First-principles data

PBEsol + transition-state theory with r2SCAN vibrations run on vanadium disilicide (P6_222), off-stoichiometric, +0.2 at.% V (remark: the same calculation in r2SCAN missed its lab check on diffusion in compounds; leaves out a mechanism that could be faster; a lower path may exist) finished: Ea(V, ∥ c, 300 °C) for net transport, non-tracer = 5.51 eV, log₁₀(Dc / cm² s⁻¹) for net V transport at 100 °C (non-tracer) = -74.9, log₁₀(Dc / cm² s⁻¹) for net V transport at 300 °C (non-tracer) = -48.9, log₁₀(Dc / cm² s⁻¹) for net V transport at 400 °C (non-tracer) = -41.7